First-principles data

[GGA-PBE] YRh3 (space group R-3m): ρ_calc = 9.46 g/cc, decomposition energy (negative if stable) = 6 meV/atom, E_coh per atom = 5.90 eV per atom, DOS(EF) = 1.02 per eV per atom
[r²SCAN] Ca3SiN3 (space group R-3, no. 148): ρ_calc = 2.94 g/cc, decomposition energy (negative if stable) = 4 meV/atom, E_coh per atom = 4.87 eV per atom
[r2SCANh] AlLiP2 (space group C2221, no. 20): ρ_calc = 2.24 g/cc
[r²SCAN] Pt4NdK4 (space group I4/m, no. 87): ρ_calc = 5.85 g/cc, decomposition energy (negative if stable) = 296 meV/atom, DOS(EF) = 0.55 per eV per atom
[r2SCAN+U] FeTiO4H (space group Pc, no. 7): ρ_calc = 4.34 g/cc, decomposition energy (negative if stable) = 35 meV/atom
[rev-vdW-DF2] TaAuS4 (space group I4/mcm, no. 140): ρ_calc = 7.48 g/cc, decomposition energy (negative if stable) = 227 meV/atom, DOS(EF) = 0.09 per eV per atom
[GGA-PBE] Pt3Pd4Rh (space group R-3m, no. 166): ρ_calc = 15.19 g/cc, decomposition energy (negative if stable) = 15 meV/atom, E_coh per atom = 4.66 eV per atom, DOS(EF) = 1.98 per eV per atom
[r²SCAN] Al3Er2C4 (space group P63/mmc, no. 194): ρ_calc = 6.56 g/cc, decomposition energy (negative if stable) = 91 meV/atom, DOS(EF) = 0.23 per eV per atom
[r2SCAN+rVV10] CoLiNaS2 (space group P3m1, no. 156): ρ_calc = 2.93 g/cc, decomposition energy (negative if stable) = 3 meV/atom, E_coh per atom = 3.82 eV per atom
[r2SCAN+U] NbFeLi3O5 (space group C2/c, no. 15): ρ_calc = 4.46 g/cc, decomposition energy (negative if stable) = 26 meV/atom
[r2SCAN+U] TiFeSr2O6 (space group Fm-3m, no. 225): ρ_calc = 5.31 g/cc, decomposition energy (negative if stable) = 36 meV/atom, DOS(EF) = 0.13 per eV per atom
[r2SCAN+U] MoPO4 (space group Cmcm, no. 63): ρ_calc = 4.46 g/cc, decomposition energy (negative if stable) = -96 meV/atom
[r²SCAN] FeBa2SiO6 (space group P21, no. 4): ρ_calc = 4.57 g/cc, decomposition energy (negative if stable) = 84 meV/atom, E_coh per atom = 5.71 eV per atom
[r2SCAN+rVV10] SnNa4S4 (space group P-421c, no. 114): ρ_calc = 2.70 g/cc, decomposition energy (negative if stable) = -26 meV/atom, E_coh per atom = 3.41 eV per atom; vs expt.: density 2.64 g/cm³ (tetragonal)
[r²SCAN] CrB-type PtHf: ρ_calc = 16.63 g/cc, decomposition energy (negative if stable) = -158 meV/atom, E_coh per atom = 7.24 eV per atom, DOS(EF) = 0.40 per eV per atom
[r²SCAN] CsKNiAs2 (space group Pmma): ρ_calc = 4.06 g/cc, decomposition energy (negative if stable) = 33 meV/atom, E_coh per atom = 2.91 eV per atom
[GGA-PBEsol] Pt2KO4 (space group I41/a, no. 88): ρ_calc = 8.01 g/cc, DOS(EF) = 0.70 per eV per atom
[r2SCAN+U] Fe3La2Ba3O12 (space group P1, no. 1): ρ_calc = 6.38 g/cc, decomposition energy (negative if stable) = 72 meV/atom
[r²SCAN] Pd4CeSb12 (space group Im-3, no. 204): ρ_calc = 7.70 g/cc, decomposition energy (negative if stable) = 92 meV/atom, E_coh per atom = 3.32 eV per atom, DOS(EF) = 0.71 per eV per atom
[r²SCAN] WAcLuO6 (space group P21/m, no. 11): ρ_calc = 8.34 g/cc, E_coh per atom = 6.93 eV per atom
[r2SCAN+U] LiNi3F12 (space group P1): ρ_calc = 4.08 g/cc
[r²SCAN] Na6C4N4 (space group C2/m, no. 12): ρ_calc = 2.13 g/cc, decomposition energy (negative if stable) = 61 meV/atom, E_coh per atom = 4.36 eV per atom
[r²SCAN] W4TiC5 (space group R-3m, no. 166): ρ_calc = 13.68 g/cc, decomposition energy (negative if stable) = 27 meV/atom, E_coh per atom = 7.78 eV per atom, DOS(EF) = 0.19 per eV per atom
[r2SCAN+D4] NH4HPI3 (space group P-1, no. 2): ρ_calc = 3.33 g/cc, decomposition energy (negative if stable) = 28 meV/atom
[GGA-PBE] KLaGeSe4 (space group P21): ρ_calc = 4.26 g/cc, decomposition energy (negative if stable) = -20 meV/atom, E_coh per atom = 3.96 eV per atom
[GGA-PBE] Ni4ZrSc2Si4 (space group Immm, no. 71): ρ_calc = 5.58 g/cc, E_coh per atom = 5.57 eV per atom, DOS(EF) = 0.63 per eV per atom
[r²SCAN] GaZn2Si2As5 (space group C2, no. 5): ρ_calc = 4.82 g/cc, decomposition energy (negative if stable) = 13 meV/atom, E_coh per atom = 3.25 eV per atom
[r²SCAN] Zn3Mg3Ca2Ge3 (space group P-62m, no. 189): ρ_calc = 4.19 g/cc, decomposition energy (negative if stable) = 19 meV/atom, E_coh per atom = 2.76 eV per atom, DOS(EF) = 0.22 per eV per atom
[r²SCAN] Ga2Co2Pa (space group I4/mmm, no. 139): ρ_calc = 10.15 g/cc, decomposition energy (negative if stable) = 146 meV/atom, E_coh per atom = 4.58 eV per atom, DOS(EF) = 0.90 per eV per atom
[r2SCAN+rVV10] Cu2BaO3 (space group Cmmm, no. 65): ρ_calc = 5.88 g/cc, decomposition energy (negative if stable) = 15 meV/atom, E_coh per atom = 4.70 eV per atom
[r²SCAN] Al7Nb (space group P4/mmm, no. 123): ρ_calc = 3.68 g/cc, E_coh per atom = 4.09 eV per atom, DOS(EF) = 0.45 per eV per atom
[GGA-PBE] PaCsO3 (space group Pm-3m, no. 221): ρ_calc = 7.75 g/cc, decomposition energy (negative if stable) = -227 meV/atom, E_coh per atom = 6.45 eV per atom